RaCrS2, (001) thin film, slab thickness of about 9 Å, surface indexed in the ordered cell by hybrid DFT (HSE06) => magnetization M 1.00 μB/atom